{"compound": "TlTaWO6", "space_group": "Ima2", "method": "r2SCAN+rVV10", "energy of the next band above the CBM at the same k-point, relative to the CBM [eV]": 0.23, "minimum energy spacing between the highest and second-highest valence bands near the band edge [eV]": 0.00, "hole effective mass in the lightest direction [mₑ]": 3.77, "largest principal effective mass of holes [mₑ]": 11.24, "absolute VBM offset between spin channels [eV]": 0.00, "vertical energy spacing from the valence band edge to the next band below [eV]": 0.12}
{"compound": "La2MgNbO6", "space_group": "P21/c", "system": "O_i", "method": "r2SCAN", "binding energy of a single interstitial O atom [eV]": 3.00, "ΔV on adding one O atom [Å3]": 5.8, "change in total cell magnetisation on addition of one oxygen atom [μB]": -2}